First-principles data

We ran rev-vdW-DF2//r2SCAN+rVV10 on the reaction Hf(Me2amd)2* + F* + H(Me2amd)(g) → Hf(Me2amd)3* + HF(g) (Me2amd = N,N'-dimethylacetamidinate) at the added Hf atom (originally bonded to 6 F) on HfF4(100) with one added HfF4 unit (1.52 nm² cell) (remark: not checked against measurements; a state may be metastable) and found that its energy change on ligand uptake is 0.32 eV.